DFT results

r2SCAN shifted to the HSE06 gap run on CsLiGa2H8 in R-3 finished: refractive index at long wavelengths = 1.67, electronic permittivity = 2.78, refractive index at 589 nm = 1.70, birefringence at long wavelengths = 0.011, birefringence at 589 nm = 0.012, Abbe number = 31
r2SCAN with spin–orbit coupling run on chromium iodide CrI3 in No. 12 finished: magnetic anisotropy constant = 0.37 MJ/m³, magnetic anisotropy energy = 0.32 meV per magnetic atom, magnetic anisotropy field = 3.7 T, magnetic hardness parameter = 2.70, bound on the energy product = 13 kJ/m³, spin magnetisation = 0.25 T; vs experimental value: CrI3 (P3112): magnetic anisotropy constant 0.31 MJ/m³ (1.5 K, K1); CrI3 (phase not stated): saturation magnetisation 0.269 T (1.5 K)
DFT-r2SCAN run on SrCa3Co in P21/m finished: quadrupole coupling size (Co) = 26.8 MHz, highest NQR line (Co) = 5.45 MHz
DFT-r2SCAN run on TiCdYbSbO7 in No. 74 finished: electrons per atom (filled shells, Ti 3d) = 1.9, band centre from the valence band top (filled shells, Ti 3d) = -3.57 eV, electrons per atom (filled shells, Sb 5s) = 0.6, band centre from the valence band top (filled shells, Sb 5s) = -8.29 eV, electrons per atom (filled shells, Sb 5p) = 1.0, band centre from the valence band top (filled shells, Sb 5p) = -4.99 eV
DFT-r2SCAN run on Cr4GaC2S in P-6m2 finished: net magnetic moment = 0.00 μB/atom
DFT-r2SCAN run on intermetallic Mg8Pd2Pt in No. 71 finished: absorption of a small sphere in water (400 to 700 nm) = 25 μm²/μm³, absorption of a small sphere in water (700 to 1350 nm) = 2.4 μm²/μm³
DFT-r2SCAN run on CoGeSe in No. 4 finished: mean Bader basin volume (Ge) = 16.4 Å³, mean Bader basin volume (Co) = 11.5 Å³, mean Bader basin volume (Se) = 19.4 Å³
DFT-r2SCAN run on Hg3PO4Cl in No. 198 finished: distance to the next valence band = 0.00 eV